Simulation summary

TaMoS3Se in P3m1 was studied in LDA, where its DOS within ~0.2 eV of EF equals 0.440 states/eV per atom.
MnFeCo3Ni3 in P4mm was studied in PBEsol, where its DOS within ~0.2 eV of EF equals 1.212 states/eV per atom, its spin polarisation of the electronic states near the Fermi level equals -2.70 % and its maximum spin magnetic moment on a single atom equals 2.641 μ_B.
ZrWGeSi3 in Amm2 (on the lattice of TaWGeSi3) was studied in LDA, where its DOS within ~0.2 eV of EF equals 0.339 states/eV per atom.
V4C3N in Pm-3m, cubic was studied in PBE, where its DOS within ~0.2 eV of EF equals 0.580 states/eV per atom.
B20 NiSi in P213 was studied in r2SCAN, where its DOS within ~0.2 eV of EF equals 0.308 states/eV per atom.
Within LAK, CoNiAl in F-43m, cubic (at the lattice parameters of CoCuAl) is found to have a DOS within ~0.2 eV of EF of 1.213 states/eV per atom, a mean Fermi speed of 2.594 10⁵ m/s, a spin polarisation of the electronic states near the Fermi level of -68.63 % and a maximum spin magnetic moment on a single atom of 2.064 μ_B.
AlSbSeTe2 in R3m, rhombohedral was studied in LDA (VWN) (remark: doubtful), where its DOS within ~0.2 eV of EF equals 0.036 states/eV per atom.
Heusler Co2MnGa was studied in PBEsol, where its DOS within ~0.2 eV of EF equals 0.546 states/eV per atom, its mean Fermi speed equals 2.048 10⁵ m/s, its spin polarisation of the electronic states near the Fermi level equals 75.80 %, its modulus of rigidity (Hill average) equals 94.56 GPa, its E_VRH equals 248.4 GPa and its second-order elastic constant C11 equals 279.2 GPa.